When a substitutional nitrogen impurity at the oxygen site paired with a substitutional nitrogen impurity at the oxygen site (N_O–N_O) in MgO (minimum-energy configuration at every charge state) is calculated with HSE06 (remark: the supercell may bias an open shell's anisotropy; not checked against measurements), the transition level above the valence band top at a hydrostatic volume change of -1.5% (+3/+2) is 1.237 eV, the transition level above the valence band top at a hydrostatic volume change of +1.5% (+3/+2) is 1.467 eV, the transition level above the valence band top at -2% biaxial strain in the (001) plane in the most favourable orientation (+3/+2) is 1.070 eV, the transition level above the valence band top at +2% biaxial strain in the (001) plane in the most favourable orientation (+3/+2) is 1.467 eV, the transition level above the valence band top at -1% strain under uniaxial stress along [110] in the most favourable orientation (+3/+2) is 1.209 eV and the transition level above the valence band top at +1% strain under uniaxial stress along [110] in the most favourable orientation (+3/+2) is 1.279 eV.
We ran r2SCAN on a Zn atom (bonded to 4 O; 3.19 Å from the defect) at an O vacancy (charge 0; the missing O was bonded to 4 Zn; nearest metals Zn at 1.7 Å, Zn at 1.8 Å, Zn at 1.9 Å, Zn at 2.1 Å and Zn at 3.2 Å) in amorphous In-Zn oxide (In:Zn = 1:5) (remark: not checked against measurements; a learned potential made the glass; it may ionize in a larger cell; with the core hole its sign may differ) and found that its initial-state Zn 1s binding-energy shift (relative to its element's mean in the defect-free film) is -0.01 eV and its initial-state Zn 1s binding-energy shift (relative to the same atom without the defect) is 0.06 eV.